DFT results

| formula | space group | case | theory | result |
|---|---|---|---|---|
| Cd₂MnI₆ | #162 | - | r²SCAN+rVV10 | crystallographic density Dx 5.47 g/cm³; decomposition energy ΔEd (compound minus competing phases) 3 meV per atom; cohesive energy (E_coh) 2.39 eV atom⁻¹ |
| CsNi₈Bi₈ | #83 | - | r²SCAN+rVV10 | crystallographic density Dx 9.40 g/cm³; decomposition energy ΔEd (compound minus competing phases) 37 meV per atom; cohesive energy (E_coh) 3.59 eV atom⁻¹; N(EF) 0.62 per eV per atom |
| NaAlGe₂O₆ clinopyroxene | - | - | r2SCAN | crystallographic density Dx 4.37 g/cm³; cohesive energy (E_coh) 5.20 eV atom⁻¹ |
| ThOsCl | #129 | - | r²SCAN+rVV10 | crystallographic density Dx 11.01 g/cm³; cohesive energy (E_coh) 6.42 eV atom⁻¹; N(EF) 0.557 per eV per atom |
| Na₂Ca₃Sb₄ | #14 | - | PBEsol | crystallographic density Dx 4.23 g/cm³ |
| TiVSb | #194 | no spin | r2SCAN | crystallographic density Dx 7.23 g/cm³; cohesive energy (E_coh) 4.11 eV atom⁻¹; N(EF) 1.878 per eV per atom |
| LiMo₂O₄ | #2 | - | r2SCAN | crystallographic density Dx 5.82 g/cm³; decomposition energy ΔEd (compound minus competing phases) 29 meV per atom; cohesive energy (E_coh) 5.54 eV atom⁻¹ |
| K₂MgCrF₆ | #65 | - | r²SCAN+U | crystallographic density Dx 3.28 g/cm³; decomposition energy ΔEd (compound minus competing phases) 34 meV per atom |
| SrPbO₂ | #15 | - | r2SCAN | crystallographic density Dx 7.62 g/cm³; decomposition energy ΔEd (compound minus competing phases) 26 meV per atom; cohesive energy (E_coh) 4.66 eV atom⁻¹ |
| MnTiN2 | I41/amd | - | r2SCAN | crystallographic density Dx 5.69 g/cm³; decomposition energy ΔEd (compound minus competing phases) 25 meV per atom; cohesive energy (E_coh) 5.61 eV atom⁻¹; N(EF) 0.30 per eV per atom |
| ThAuIn | P63mc | - | r2SCAN | crystallographic density Dx 11.24 g/cm³; decomposition energy ΔEd (compound minus competing phases) -68 meV per atom; cohesive energy (E_coh) 4.62 eV atom⁻¹ |
| distrontium cuprate (Sr₂CuO₃) | #71 | - | r²SCAN+rVV10 | crystallographic density Dx 5.56 g/cm³; decomposition energy ΔEd (compound minus competing phases) -38 meV per atom; cohesive energy (E_coh) 5.12 eV atom⁻¹ |
| PrIr₂B₂ | #70 | no spin | PBE | crystallographic density Dx 11.87 g/cm³; N(EF) 0.44 per eV per atom |
| ordered GeSe₀.₅S₀.₅ | #11 | - | r²SCAN+rVV10 | crystallographic density Dx 4.76 g/cm³; decomposition energy ΔEd (compound minus competing phases) 30 meV per atom; cohesive energy (E_coh) 3.72 eV atom⁻¹ |
| YNiRuSi₂ | #119 | - | r2SCAN | crystallographic density Dx 6.50 g/cm³; decomposition energy ΔEd (compound minus competing phases) 14 meV per atom; cohesive energy (E_coh) 5.79 eV atom⁻¹; N(EF) 0.47 per eV per atom |
| GdAg2In | Fm-3m | - | PBE | crystallographic density Dx 9.19 g/cm³; decomposition energy ΔEd (compound minus competing phases) -21 meV per atom; cohesive energy (E_coh) 3.13 eV atom⁻¹; N(EF) 0.43 per eV per atom |
| KOs2O6 | P4/mmm | - | PBE | crystallographic density Dx 7.56 g/cm³; decomposition energy ΔEd (compound minus competing phases) 91 meV per atom; cohesive energy (E_coh) 5.18 eV atom⁻¹; N(EF) 0.47 per eV per atom |
| Ba₃Fe₂O₇ | #156 | - | r²SCAN+U | crystallographic density Dx 5.16 g/cm³; decomposition energy ΔEd (compound minus competing phases) 117 meV per atom |
| Sr₃Si₂O₇ | #139 | - | PBE | crystallographic density Dx 5.25 g/cm³; decomposition energy ΔEd (compound minus competing phases) 271 meV per atom; cohesive energy (E_coh) 5.73 eV atom⁻¹ |
| BaCu2S2 | Pnma | - | r2SCAN | crystallographic density Dx 5.67 g/cm³; decomposition energy ΔEd (compound minus competing phases) 3 meV per atom; cohesive energy (E_coh) 4.27 eV atom⁻¹ |
| NiBeP | #216 | - | r2SCAN | crystallographic density Dx 4.87 g/cm³; cohesive energy (E_coh) 4.39 eV atom⁻¹; N(EF) 0.32 per eV per atom |
| La₂PdH₃O₂ | #12 | - | r2SCAN | crystallographic density Dx 6.40 g/cm³; cohesive energy (E_coh) 4.97 eV atom⁻¹ |
| Ba₂CoNbO₆ | #127 | - | r²SCAN+U | crystallographic density Dx 6.43 g/cm³; decomposition energy ΔEd (compound minus competing phases) 17 meV per atom |
| SrCaSc₂O₅ | #12 | - | PBE | crystallographic density Dx 4.17 g/cm³; decomposition energy ΔEd (compound minus competing phases) 37 meV per atom; cohesive energy (E_coh) 6.25 eV atom⁻¹ |